| crystal | symmetry | system | functional | remark | result |
|---|---|---|---|---|---|
| amorphous In-Ga-Zn-O (In:Ga:Zn = 3:2:1) | - | - | r2SCAN | a learned potential made the glass | average length of In-O bonds 2.184 angstrom; average length of Ga-O bonds 1.897 angstrom; average length of Zn-O bonds 2.026 angstrom; average coordination number of In 5.57; average coordination number of Ga 4.39; average coordination number of Zn 4.35 |
| amorphous InGaZnO4 of low density (5.24 g/cm³) | - | O atom (bonded to 1 In and 2 Zn; to 1 In and 3 Zn without the defect; 3.31 Å from the defect) at an O vacancy (charge +2; the missing O was bonded to 2 In and 2 Zn; nearest metals Zn at 2.3 Å, In at 2.5 Å, Zn at 3.1 Å, Ga at 3.3 Å and In at 3.3 Å) | r2SCAN | not checked against measurements; a learned potential made the glass; without the cell's charged background, about 0.2 eV higher per unit of positive charge; with the core hole its sign may differ | O 1s binding energy shift in the initial-state approximation, relative to the O mean in the pristine film -0.27 eV; O 1s binding energy shift in the initial-state approximation, relative to the same atom without the defect -0.23 eV |
| non-crystalline SiO₂ with 4.1 surface OH groups per square nanometer | - | reaction O-H* + Ru(EtCp)2 → O-Ru(EtCp)* + EtCpH (Ru(EtCp)2 = bis(ethylcyclopentadienyl)ruthenium) at a full inhibitor layer of butanoic acid (bound by nPrCOOH + OH* → C4H7O2* + H2O; 3.4 per nm²), less one molecule per cell,, 1.45 nm² cell | ωB97M-V//r2SCAN+rVV10 | not checked against measurements; one patch of a glass that a learned potential made; the separated products may be too high; the slab has a lower form | ΔE_rxn (separated reactants → separated products) 1.69 eV |
| fully strained (unrelaxed in-plane) epitaxial Ni layer on Nb(110) | - | - | rev-vdW-DF2 | the same calculation in r2SCAN+rVV10 missed its lab check on wetting; the program warned about an electronic state | E_b per atom at 1 ML vs. free atoms (positive = bound) 5.04 eV |
| isolated Co atom on suspended defect-free graphene, strained 6% biaxially in tension | - | - | RPBE on r2SCAN+rVV10 geometries | the same calculation in r2SCAN+rVV10 missed its lab check | binding energy at the global-minimum site with respect to the free atom, positive if bound 1.05 eV; E_TS (through-sheet penetration, free atom = 0) 1.95 eV |
| alpha-Ga₂O₃ | R3̄c | arsenic interstitial (Asᵢ) | HSE06 | - | nearest-neighbour As–O distance, charge state +3 1.76 angstrom; nearest-neighbour As–O distance, charge state +1 1.89 angstrom |
| antipolar Pbca phase of HfO₂ with Al and Nb substituted on 12.5% and 12.5% of the cation sites, respectively | - | stress-free, one quasi-random Hf24Al4Nb4O64 cell | LDA | not checked against measurements | smallest pseudocubic lattice constant 4.887 angstrom; median of the three pseudocubic lattice parameters 4.956 angstrom; longest pseudocubic lattice parameter 5.118 angstrom |
| a single Ag adatom on Ti(0001) | - | - | transition-state theory on r2SCAN+rVV10 with PBEsol's prefactor | this method missed its lab check on barriers; only a scale, as the barrier is under 3 kT | hop frequency per pathway in the easiest direction at 25 °C 3.5e+11 s⁻¹; hop frequency per pathway in the easiest direction at 100 °C 4.7e+11 s⁻¹; hop frequency per pathway in the easiest direction at 250 °C 6.8e+11 s⁻¹; hop frequency per pathway in the easiest direction at 400 °C 8.3e+11 s⁻¹ |
| H-transfer step from adsorbed CHNH₂ to the Cu(111) surface, CHNH₂* → CHNH* + H* | - | - | harmonic transition-state theory on optB88-vdW//rev-vdW-DF2 | the same calculation in rev-vdW-DF2 missed its lab check on barriers | log10 k_fwd (s⁻¹) at 200 °C 3.2; log10 k_fwd (s⁻¹) at 300 °C 4.9; log10 k_fwd (s⁻¹) at 400 °C 6.2; log10 of the reverse rate constant in s⁻¹ at 300 °C, per site at unit coverages 5.4 |
| bare TiN(100) versus amorphous SiO2 with 4.1 OH per nm² | - | initial uptake of bis(cyclopentadienyl)ruthenium with no inhibitor, precursor at 10 Pa | transition-state theory on rev-vdW-DF2//r2SCAN+rVV10 (no better than guessing on published processes) | this method missed its lab check on sticking probabilities; first steps on ideal surfaces, not a film's selectivity; one patch of a glass that a learned potential made; the limits are for a further step that takes 1 s or no time; the slab has a lower form; this approach missed its lab check on selectivity; uptake on TiN(100) may be too high | lower end of the estimated range of log10 of the TiN(100) versus SiO₂ uptake-rate ratio at 150 °C 5.2; lower end of the estimated range of log10 of the TiN(100) versus SiO₂ uptake-rate ratio at 250 °C 3.4; lower end of the estimated range of log10 of the TiN(100) versus SiO₂ uptake-rate ratio at 350 °C 2.3; upper end of the estimated range of log10 of the TiN(100)-to-SiO₂ uptake rate ratio at 150 °C 10.3; upper end of the estimated range of log10 of the TiN(100)-to-SiO₂ uptake rate ratio at 250 °C 7.5; upper end of the estimated range of log10 of the TiN(100)-to-SiO₂ uptake rate ratio at 350 °C 5.7 |
| zinc-blende AsGa | F4̄3m | chlorine incorporated on the arsenic sublattice (ClAs), charge 0, atom: Ga with 3 As at 2.40 to 2.44 Å and 1 Cl at 2.41 Å, 2.4 Å from the defect | r2SCAN ΔSCF | such values missed their lab check, which had only other elements; one k-point can split like atoms by about 0.3 eV | Ga 2p core-level binding energy shift from the defect-free crystal 0.50 eV; Ga 2p initial-state CLS vs. defect-free bulk 0.40 eV; final-state term of the Ga 2p CLS (referenced to the defect-free bulk) 0.10 eV |
| interstitial Cu in amorphous LaAlO₃ | - | charge 0, mean over cells' lowest sites | DD-PBE0 on r2SCAN geometries | not checked against measurements; a learned potential made the glass; charge or spin leaves the guest in some cells | solution energy relative to a free Cu atom -0.53 eV |
| clean W(110) surface | - | reaction HfCp(NMe2)3 → Hf(C5H5)(NMe2)2* + NMe2* (HfCp(NMe2)3 = (cyclopentadienyl)tris(dimethylamido)hafnium) at a full inhibitor layer of 3-hexyne (bound by hexyne → C6H9* + ½ H2; 3.4 per nm²), 1.48 nm² cell, gas at 10 Pa | transition-state theory on optB88-vdW//r2SCAN+rVV10 | not checked against measurements; from a constrained structure, not a true saddle; the inhibitors move aside, over an unknown barrier; with estimated vibrations | base-10 logarithm of the unimolecular rate constant from the adsorbed state in s⁻¹ at 250 °C -38.9 |
| self-trapped holes (peroxide, charge state +2) in amorphous In-Zn-O (In:Zn = 2:1) | - | mean over sites at the top of the valence band | HISS | a learned potential made the glass; not checked against measurements, and a related check on crystals missed | transition level ε(2+/0) measured down from the CBM 1.55 eV; transition level ε(2+/0) measured from the VBM 1.24 eV |
| Cu3Au-type Ir₃Sc | - | r2SCAN structure | r2SCAN | - | Sharvin conductance per unit area through the (001) plane 1.19 ×10¹⁵ S/m²; Sharvin conductance per unit area through the (110) plane 1.19 ×10¹⁵ S/m²; Sharvin conductance per unit area through the (111) plane 1.18 ×10¹⁵ S/m² |
| clean Si(001)-(2×1) with one Ga atom in the nearest equivalent top-layer site not bonded to the reaction site | - | reaction SiH3CH3(g) → SiH2CH3* + H* (dissociative adsorption) at the two atoms of one dimer (bare Si and bare Si), 2.36 nm² cell | transition-state theory on HSE06-D3(BJ)//r2SCAN+rVV10 | r2SCAN+rVV10 missed its lab check on barriers | log₁₀ of the first-order rate constant for reaction from the adsorbed state, in s⁻¹, at 800 °C 10.8; log₁₀ of the first-order rate constant for reaction from the adsorbed state, in s⁻¹, at 1000 °C 11.0 |